First-principles data

W3GeSi5 [Cm], neutral carbon at an interstitial site (C(i)), 27 atoms/cell by PBE -> largest displacement of a host atom 0.227 Å
Au2Ag [P-3m1], neutral O interstitial, 27-atom cell by PBEsol -> largest displacement of a host atom 0.195 Å
Cd3SSeTe [P3m1], neutral argon at an interstitial site (Ar(i)), 24 atoms/cell by r2SCAN -> largest displacement of a host atom 0.192 Å
Hf3ZrO8 [I-42m], neutral O vacancy (next to 1 Hf and 1 Zr), 24-atom cell by PBE -> largest displacement of a host atom 0.262 Å